low-cristobalite SiO2(101) with 4.9 NH2 per square nanometre, etch step (*O)3SiF + HF(g) + HF(g) → (*O)2SiF2 + *OH + HF(g) (HF breaking the Si-O back bond, with a second HF as the proton's relay), 1.63 nm² cell
functional: r²SCAN+rVV10
remark: the surface is metastable, as it has a lower form
length of the new Si-F bond in the product: 1.58 Å
length of the new O-H bond in the product: 0.97 Å